Task: estimate the PBEsol result for an As substitutional on Ge in cubic magnesium germanide (site fraction 1/8).
Answer: substitution energy -0.47 eV

Q: What does PBEsol give for B substituting for Si (site 8 of 8) in GeSi2 [Cm] (1 in 16)?
A: The substitution energy is 0.87 eV.

Q: What does PBE+rVV10L give for a Cl substitutional on Se (site 3 of 4) in Ga3 In1 Se4 [P3m1, no. 156] (site fraction 1/16) (remark: doubtful: it includes the strain energy of another functional's geometry)?
A: The substitution energy is 0.54 eV.

Task: estimate the PBE result for a Pb substitutional on Ni (site 1 of 2) in Mn1 Ni2 O6 Ti1 [R3, no. 146] (site fraction 1/8) (remark: doubtful: it includes the strain energy of another functional's geometry).
Answer: substitution energy 1.56 eV

Task: estimate the PBEsol result for a N substitutional on S in hexagonal zinc sulfide (site fraction 1/18).
Answer: substitution energy 3.00 eV

Q: What does r2SCAN give for a Nb substitutional on Ta (next to 2 Ta and 6 W) in Ta1 W1 [P2/m, no. 10] (site fraction 1/16)?
A: The substitution energy is 0.06 eV.

Task: estimate the PET-OMat-S (machine-learned potential) result for a S substitutional on Cl (next to 4 Ag and 2 Na) in Ag1 Cl2 Na1 [P4/mmm, no. 123] (site fraction 1/16).
Answer: substitution energy 1.70 eV

Task: estimate the SevenNet-l3i5 (machine-learned potential) result for Mn substituting for Ni in TiCoNiSi6 [Cm] (1 in 4).
Answer: substitution energy 0.19 eV

Task: estimate the r2SCAN result for a Bi substitutional on Hf in Hf1 O8 Si2 Zr1 [I-4m2, no. 119] (site fraction 1/4) (remark: doubtful: it includes the strain energy of another functional's geometry).
Answer: substitution energy 9.52 eV

Task: estimate the r2SCAN result for a Bi substitutional on Ge in C1 Ge1 Si2 [P-4m2, no. 115] (site fraction 1/8) (remark: doubtful: it includes the strain energy of another functional's geometry).
Answer: substitution energy 2.74 eV

Q: What does revPBE give for a Pb substitutional on Cu in Cu1 Mg1 P1 [Pnma, no. 62] (site fraction 1/8) (remark: doubtful: it includes the strain energy of another functional's geometry)?
A: The substitution energy is 3.23 eV.

Q: What does PBEsol give for a N substitutional on O (next to 1 Cu) in Al1 Cu2 O4 Sc1 [P-3m1, no. 164] (site fraction 1/16)?
A: The substitution energy is 4.65 eV.

Task: estimate the LDA result for an In substitutional on Ge in GST124 [R3m, no. 160] (site fraction 1/4).
Answer: substitution energy -0.43 eV

Task: estimate the PBEsol result for an As substitutional on Ge (site 2 of 3) in Ge1 Sn1 [P3m1, no. 156] (site fraction 1/12).
Answer: substitution energy 0.21 eV

Q: What does PBEsol give for Si substituting for N in H4NF [P63mc] (1 in 6) (remark: doubtful: it includes the strain energy of another functional's geometry)?
A: The substitution energy is 6.71 eV.

Q: What does PET-OMat-S (machine-learned potential) give for a Ga substitutional on Zn (site 2 of 4) in Mg2 S3 Se3 Zn4 [P3m1, no. 156] (site fraction 1/12)?
A: The substitution energy is 1.07 eV.

Q: What does MACE-MPA-0 (machine-learned potential) give for a vanadium substitutional on Mo in Mo1 Si6 W2 [C222, no. 21] (site fraction 1/4)?
A: The substitution energy is -0.23 eV.

Task: estimate the AM05 result for a Lu substitutional on Th in Pt2 Th1 [Fd-3m, no. 227] (site fraction 1/8) (remark: doubtful: it includes the strain energy of another functional's geometry).
Answer: substitution energy -0.44 eV

Task: estimate the SCAN result for a Ni substitutional on Li in Li1 O1 Rb1 [P63/mmc, no. 194] (site fraction 1/8) (remark: doubtful: it includes the strain energy of another functional's geometry).
Answer: substitution energy 2.82 eV

Q: What does PBE give for a Ge substitutional on As in famatinite-type Cu3AsSe4 (site fraction 1/4) (remark: doubtful: it includes the strain energy of another functional's geometry)?
A: The substitution energy is -0.91 eV.

Task: estimate the LDA result for Al substituting for Sn (4-fold site) in SnCSi [P3m1] (1 in 8) (remark: doubtful: it includes the strain energy of another functional's geometry).
Answer: substitution energy -1.40 eV

Q: What does r2SCAN+D3(BJ) give for an O substitutional on N (next to 2 Ge and 2 Hf) in Ge3 Hf3 N8 [Imm2, no. 44] (site fraction 1/16)?
A: The substitution energy is -2.27 eV.

Q: What does PBEsol give for an Ag substitutional on Cd in Al5 Cd2 [I4/mmm, no. 139] (site fraction 1/10)?
A: The substitution energy is -0.33 eV.

Task: estimate the PBE result for an Ag substitutional on Ni in CrB-type nickel monoboride (site fraction 1/12) (remark: doubtful: it includes the strain energy of another functional's geometry).
Answer: substitution energy 3.08 eV